Simulation summary

## β-phase Si3N4(0001) at coverages of 6.0 NH2 nm⁻² and 6.0 NH nm⁻², reaction N-H* + ZrCp(NMe2)3 → N-Zr(NMe2)3* + CpH (first ligand exchange), calculated in a cell of 1.50 square nanometers
r2SCAN+rVV10 results
length of the new Zr-N bond in the product: 2.07 Å